Calculated properties

With HSE, we obtain for a substitutional cobalt dopant in diamond cubic Si (#227) (charge -2, spin 3/2, about Td symmetry, nucleus: Si with 4 Si at 2.35 to 2.36 Å, 7.71 Å from the atom with the most spin, mean of 12 alike) (remark: sensitive to the k-mesh) a net spin on the atom (in its Voronoi cell) of 0.004 electrons and a net p spin on the atom (in its PAW sphere) of 0.002 electrons.